Computed values

Calculations on gaseous [LiI]2 (name: lithium iodide dimer) with binary-encounter-Bethe (BEB) theory on G0W0 levels//ωB97X-D3(BJ) (remark: not checked against measurements) yield a total EI cross section (70 eV) of 14.8 Å², a total EI cross section (100 eV) of 13.3 Å², a total EI cross section (200 eV) of 9.38 Å², a total EI cross section (500 eV) of 5.06 Å² and a total EI cross section (1000 eV) of 2.97 Å².
With DD-r²SCAN, we obtain for technetium at the indium position (Tc_{In}) in indium phosphide (InP) (lowest-energy configuration for each charge state) a relaxation volume for q = +2, E_F at the VBM of -7.3 Å^3, a relaxation volume (charge state +2, electron reservoir at the CBM) of 20.7 Å^3, a sensitivity of the defect formation energy to biaxial tensile strain in the (001) plane, charge state +2, electron chemical potential at the VBM of 30 meV/% and a strain coefficient of the formation energy for uniaxial stress along [110], tension positive, charge state q = +2, E_F = VBM of 15 meV/%.
With HISS, we obtain for interstitial Cl in amorphous In-Ga-Zn oxide (In:Ga:Zn = 3:1:1) (mean over sites) (remark: a learned potential made the glass; not checked against measurements; a lower hop is often missed; one hop doesn't show how mobile it is) a lowest energy barrier for one Cl jump between sites at charge state -1 of 1.00 eV.
With r2SCAN, we obtain for an O vacancy holding two H (charge 0) in a-InGaZnO (In:Ga:Zn = 1:3:6) (remark: not checked against measurements; a learned potential made the glass; with the core hole its sign may differ; some sites include a lasting rearrangement of the glass) a ΔBE(O 1s) (initial state, with defect minus without for the same atoms, mean over O at r ≤ 4 Å from the defect, 8-site average) of 0.00 eV, an initial-state O 1s ⟨E_B(with defect) − E_B(without defect)⟩ over the same O atoms within 4 Å of the defect (minimum of 8 sites) of -0.07 eV, an initial-state chemical shift of the O 1s binding energy (average for neighbouring O atoms up to 4 Å from the defect, relative to their own defect-free values, upper end of the range over 8 sites) of 0.08 eV and a 1σ of the initial-state O 1s ΔBE across 8 sites (mean over O within 4 Å of the defect, vs. the same atoms without the defect) of 0.05 eV.
With G0W0@ωB97X-D3(BJ)//ωB97X-D3(BJ), we obtain for gaseous GeMe2F (name: fluorodimethylgermanium) (remark: not checked against measurements) a binding energy of the occupied level numbered 1 from the HOMO, degenerate sets counted once of 8.4 eV, a binding energy of the occupied level numbered 2 from the HOMO, degenerate sets counted once of 10.9 eV, a binding energy of the occupied level numbered 3 from the HOMO, degenerate sets counted once of 11.3 eV, a binding energy of the occupied level numbered 4 from the HOMO, degenerate sets counted once of 13.3 eV, a binding energy of the occupied level numbered 5 from the HOMO, degenerate sets counted once of 13.8 eV and a binding energy of the occupied level numbered 6 from the HOMO, degenerate sets counted once of 13.9 eV.
Calculations on V_Ga near the HfO2/(110)-oriented GaAs interface (in GaAs, 5.0 Å off interface 2, lower face (110) of GaAs against HfO2, bonded to 4 As) with HISS (remark: one site in one model; the defect moves or rebonds away from this site; a broken-symmetry spin state; the same calculation in HSE06 missed its lab check) yield an effective correlation energy U for defect charge q = 0 of -0.93 eV and an effective correlation energy U for defect charge q = -1 of 0.42 eV.
With r²SCAN ΔSCF on r²SCAN+rVV10 geometries, we obtain for a Cl atom (in Cl3Si; bonded to Si, and to Al of the surface; Cl-Si 2.24 Å, Cl-surface Al 2.34 Å) of the adsorbed product of the step Si2Cl6 → SiCl3* + SiCl3* (SiCl3 = trichlorosilyl) on bare, unpassivated (10-10) AlN (1.08 nm⁻² coverage) (remark: not checked against measurements; the product may have lower forms) a chemical shift ΔE_b of the chlorine 2p3/2 binding energy relative to chlorine bonded to silicon in Si2Cl6 vapour of -1.66 eV, an initial-state contribution to the Cl 2p3/2 core-level shift relative to Cl bonded to Si in gas-phase Si2Cl6 of -0.16 eV and a core-hole screening part of the Cl 2p3/2 CLS relative to Cl bonded to Si in an isolated Si2Cl6 molecule of -1.50 eV.
With transition-state theory with Eckart tunneling on r²SCAN-D4//ωB97X-D3(BJ), we obtain for the gas-phase protolysis Ru(acac)3 + HI → Ru(acac)2I + Hacac (Hacac: acetylacetone (enol), acac: acetylacetonate) (remark: the same calculation in ωB97M-V missed its lab check on rates) a log10(k_∞/cm³ molecule⁻¹ s⁻¹) at 100 °C of -22.5, a log10(k_∞/cm³ molecule⁻¹ s⁻¹) at 200 °C of -20.8, a log10(k_∞/cm³ molecule⁻¹ s⁻¹) at 300 °C of -19.6 and a log10(k_∞/cm³ molecule⁻¹ s⁻¹) at 400 °C of -18.8.
With HSE06 on r²SCAN geometries, we obtain for Si-site V impurity at the basal 90° Shockley partial dislocation with C core in SiC in P63mc, no. 186 (4H polytype, Burgers vector 1/3⟨1-100⟩, line along ⟨11-20⟩, glide plane (0001), core structure: glide set, with the single-period reconstruction, one defect per 12.3 Å of line) (remark: the same calculation in r2SCAN missed its lab check in Si) a defect–dislocation interaction energy at defect charge q = 0, with attraction counted as positive of 1.23 eV, a defect–dislocation interaction energy at defect charge q = +1, with attraction counted as positive of 1.16 eV and a defect–dislocation interaction energy at defect charge q = -1, with attraction counted as positive of 1.06 eV.
With HSE06, we obtain for P at the Si site with added H near the SiO2/Si(001) interface, interface structure 3 (7.7 Å from interface 1 on the Si side) (remark: one site in one model; a metastable level; the passivant doesn't stay bonded at the defect; this method missed its lab check) an E_t − E_v (+1/0), Si of 0.13 eV.
Calculations on gallium at the carbon position (Ga_{C}) in tungsten carbide (WC) in P-6m2, no. 187 with RPBE on r²SCAN geometries (remark: not checked against measurements) yield a defect formation energy of dissolved Ga, carbon chemical potential from diamond, Ga from its bulk of 5.89 eV.
With r²SCAN on HSE06 geometries, we obtain for lithium at the gallium position next to tin at the gallium position (Li_{Ga}–Sn_{Ga}) in β-Ga2O3 in C2/m, no. 12 (charge 0, spin 1/2, on the Ga site with 6 O at a mean 2.00 Å and the Ga site with 6 O at a mean 2.00 Å, about C1 symmetry, nucleus: Li with 6 O at 1.97 to 2.16 Å, part of the defect, 2.15 Å from the atom with the most spin) a ⁷Li isotropic hyperfine coupling constant of -1.72 MHz, a dipolar HFCC A_dip of ⁷Li (A∥ = A_iso + 2A_dip) of 2.09 MHz, a quadrupole coupling constant χ(⁷Li) of -0.12 MHz and a spin density integrated over the atom's Voronoi cell of -0.002 electrons.
With PBEsol, we obtain for the band of the antisymmetric N-H stretch of hydrogen-bonded NH2 bonded to Si (one mode per cell) at the reacting site after the step N-H* + SiMe3(NMe2) → N-SiMe3* + HNMe2 on β-Si3N4(10-10) with 4.5 NH2/nm² and 4.5 NH/nm² (cell area 1.3 nm²) (remark: the product may have lower forms) a mean length of the bonds involved in the stretch of 1.026 Å.
Calculations on a vacancy of Ti in tetragonal SrTiO3 in I4/mcm (net spin 1 μB at charge -1 and 0 μB at charge -2, in a metastable form at charge -2) with r2SCAN (remark: one charge is never the lowest (negative U); depends on the cell's size; may include a distortion of the host itself; such barriers missed their lab check, and real ones can be far lower) yield a classical electron capture barrier at charge -1 from the configuration coordinate diagram of 0.00 eV.
Calculations on gaseous Rh(acac)(C4H6) (name: (acetylacetonato)(butadiene)rhodium) with binary-encounter-Bethe (BEB) theory on G0W0 levels//ωB97X-D3(BJ) (remark: not checked against measurements) yield a maximum total EI cross section of 34.5 Å² and an electron kinetic energy at the ionisation cross-section peak (E_peak) of 76 eV.
With r²SCAN with semicore states, we obtain for a Ga atom (bonded to 5 O at 1.82 to 2.11 Å) in amorphous InGaO_x (In/Ga = 1/5) (quenched, defect-free, sample ID 5) (remark: such values missed their lab check; a learned potential made the glass; the sign means little, as η is near 1) a ⁷¹Ga NMR quadrupolar coupling parameter C_Q of -21.6 MHz.
With HSE06 on r²SCAN geometries, we obtain for an O atom (neighbours In at 2.04 Å (which has 5 O), In at 2.10 Å (5 O), In at 2.20 Å (5 O); 2.56 Å from the defect) at an O vacancy holding one H (charge +1; as H on metal; the missing O was bonded to 3 In and 1 Zn; nearest metals In at 2.3 Å, In at 2.4 Å, In at 2.4 Å, Zn at 2.7 Å and In at 2.9 Å) in amorphous InZnO_x (In/Zn = 2/1) (remark: such values missed their lab check; a learned potential made the glass; the structure isn't a minimum in HSE06; includes a lasting rearrangement of the glass) a nuclear quadrupole coupling constant C_Q of ¹⁷O of 4.24 MHz and an EFG tensor asymmetry of 0.35.
With PBEsol, we obtain for the band of the symmetric C-H stretch of CH3 bonded to Al (one mode per cell) at the reacting site after the step SiMe3* → SiMe2* + Me* (earlier: SiMe3(NMe2) dissociates at its bond to NMe2) on clean Al(111) surface (cell area 1.1 nm²) (remark: such values missed their lab check in r2SCAN+rVV10; the product may have lower forms) a wave number (harmonic) of 2925 cm^-1.
Calculations on nickel at the hafnium position (Ni_{Hf}) in hafnon (HfSiO4) (best-case growth conditions for incorporation, μ_Ni = -1.31 eV and μ_Hf = -9.45 eV with the elemental standard states as zero) with r²SCAN with HSE06 band edges (remark: an unsure finite-size correction; not checked against measurements) yield an energy of formation for net charge -3 with the electron chemical potential at the VBM of 14.36 eV and an energy of formation for net charge -4 with the electron chemical potential at the VBM of 21.72 eV.
With LC-ωPBE, we obtain for a Ge dangling bond (backed by three Ge) near the interface of HfO2 on Ge(001) (0.6 Å into the Ge from interface 1, the upper (001) face of Ge against HfO2, total charge 0, reaction: Ge• + HCl → Ge-Cl + H) (remark: one path at one site in one model; the released atom ends up bonded, not free; an end point may not be fully relaxed; more than one step, with one saddle converged; not checked against measurements) a barrier height for the reverse reaction of 0.61 eV.
With r²SCAN on HSE06 geometries, we obtain for tin at the silicon position next to an interstitial lithium atom (Sn_{Si}–Li_{i}) in alpha-quartz SiO2 (charge 0, spin 1/2, about C1 symmetry, nucleus: O with 1 Si at 1.59 Å and 1 Sn at 1.97 Å, 1.97 Å from the atom with the most spin) a ¹⁷O nuclear quadrupole coupling e²Qq/h of -4.18 MHz and a spin density integrated over the atom's Voronoi cell of 0.139 electrons.
With HSE06, we obtain for N on O's site next to interstitial H in theta-Al2O3 in C2/m (charge +1, spin 1/2, on the O site with 3 Al at a mean 1.79 Å, about C1 symmetry, nucleus: Al with 5 O at 1.87 to 2.03 Å and 1 N at 1.91 Å, 1.91 Å from the atom with the most spin) (remark: this charge is never the stable one; the isotropic part lacks core polarization) a principal ²⁷Al hyperfine coupling of smallest magnitude of -26.8 MHz, an intermediate-magnitude principal value of the ²⁷Al hyperfine tensor of -29.0 MHz and a largest-magnitude principal value of the ²⁷Al hyperfine tensor of -29.5 MHz.
Calculations on a Ga atom (bonded to 5 O; to 4 O without the defect; 3.97 Å from the defect) at an O vacancy (charge 0; the missing O was bonded to 3 Ga; nearest metals Ga at 1.6 Å, Ga at 1.7 Å, Ga at 2.3 Å, Ga at 3.2 Å and Ga at 3.3 Å) in amorphous GaZnO_x (Ga/Zn = 5/1) with r2SCAN (remark: such values missed their lab check; a learned potential made the glass; includes a lasting rearrangement of the glass) yield a ⁷¹Ga NMR quadrupolar coupling parameter C_Q of -14.5 MHz and an EFG tensor asymmetry of 0.37.
Calculations on F on O's site next to Hf on Ge's site in α-quartz GeO2 in P3121 (charge 0, spin 1/2, about C1 symmetry, nucleus: O with 2 Ge at 1.74 to 1.75 Å, 1.75 Å from the atom with the most spin) with DD-PBE0 on HSE06 geometries (remark: this charge is never the stable one) yield a ¹⁷O Fermi contact term of -34.0 MHz, an A_dip(¹⁷O) (A∥ = A_iso + 2A_dip) of -14.2 MHz, a ¹⁷O nuclear quadrupole coupling e²Qq/h of -7.60 MHz and a spin density integrated over the atom's Voronoi cell of 0.078 electrons.
With HSE06 on r²SCAN geometries, we obtain for one impact of a neutral 50 eV Ar atom on silicon (111) terminated atop every surface silicon atom by hydrogen, with 7.8 hydrogen per nm² exchanged for fluorine (normal incidence, impact parameter 1.72 Å to F (1.6 Å above the top) and 1.72 Å to Si (at the top), slab at 0 K, at the instant of peak force on the projectile) (remark: not checked against measurements; one trajectory, not a mean) an E_pot relative to the resting slab plus the isolated projectile of 24.84 eV.
Calculations on an O atom (bonded to 1 In and 3 Zn; 3.31 Å from the defect) at interstitial H (charge -1; as a hydroxyl; nearest metals Zn at 2.3 Å, Zn at 2.5 Å, In at 2.6 Å, In at 2.6 Å and In at 2.8 Å) in amorphous In-Zn oxide (In:Zn = 1:2) with r2SCAN (remark: such values missed their lab check; a learned potential made the glass; it may ionize in a larger cell; metals trap two of the electrons, and in HSE06 such forms are almost never as stable as charge +1; includes a lasting rearrangement of the glass) yield a nuclear quadrupole coupling constant C_Q of ¹⁷O of 1.59 MHz and an EFG tensor asymmetry of 0.79.
With HSE06 on r²SCAN geometries, we obtain for an In atom (neighbours O at 2.07, 2.08, 2.12, 2.19 and 2.28 Å; nearest metal In at 3.18 Å; 2.79 Å from the defect) at interstitial H (charge +1; as a hydroxyl; nearest metals In at 2.4 Å, In at 2.6 Å, Zn at 2.8 Å, In at 2.8 Å and In at 2.8 Å) in amorphous InZnO_x (In/Zn = 5/1) (remark: such values missed their lab check, which had only other elements; a learned potential made the glass; the sign means little, as η is near 1) a ¹¹⁵In nuclear quadrupole coupling constant (C_Q) of 135 MHz and an EFG tensor asymmetry of 0.97.
With HSE06 ΔSCF on r²SCAN+rVV10 geometries, we obtain for an F atom (bonded to B) of intact adsorbed BF3 on bare monoclinic ZrO2(-111) (coverage 0.75 per nm²) (remark: not checked against measurements) a chemical shift ΔE_b of the fluorine 1s binding energy relative to fluorine bonded to boron in BF3 vapour of -3.80 eV.
Calculations on fluorine at the oxygen position next to yttrium at the hafnium position (F_{O}–Y_{Hf}) in hafnium zirconium oxide (HfZrO4) in Pc, no. 7 (polar orthorhombic phase, Hf and Zr in alternate (001) planes, charge -1, spin 1/2, on the O site with 1 Hf and 2 Zr at a mean 2.11 Å, about C1 symmetry, nucleus: F with 2 Zr at 2.18 to 2.23 Å and 1 Y at 2.32 Å, part of the defect, 2.18 Å from the atom with the most spin) with HSE06 (remark: this charge is never the stable one) yield a spin density integrated over the atom's Voronoi cell of 0.015 electrons and an atomic p spin population ρ_p (PAW sphere) of 0.001 electrons.
With r2SCAN, we obtain for a near-interface Ge vacancy in GeO2/Ge(001) (5.1 Å on the Ge side of interface 1, site bonded to 4 Ge atoms) (remark: one site in one model; not converged with the cell's size; the same calculation in HSE06 missed its lab check) an effective correlation energy U for defect charge q = -1 of 0.12 eV and an effective correlation energy U for defect charge q = -2 of 0.52 eV.
Calculations on the aqueous cleavage of the Si-F bond of Si(SiH3)3-F (a cluster model of silicon after a halogen's etch) by acid hydrolysis with H3O⁺ (4 further explicit waters, etchant at 1 mol/L, associative path) with r²SCAN-D4/SMD//B3LYP-D4 (remark: this method missed its lab check; in ωB97M-V/SMD it lies below a neighboring minimum, so is no barrier from that side; probably too high, as the hydronium must stay beside the bond) yield a ΔG(TS2, Si–F cleavage + H transfer) vs. separated reactants at 25 °C of 66.5 kJ mol⁻¹.
Calculations on Cr migration by the vacancy mechanism in Ta in Im-3m (path: the lowest for long-range travel, on Ta's site, paired with a vacancy of Ta) with PBEsol (remark: it may have changed its form; this method missed its lab check) yield a migration energy at -2% biaxial strain in the (110) plane for the most favorable orientation of 1.433 eV.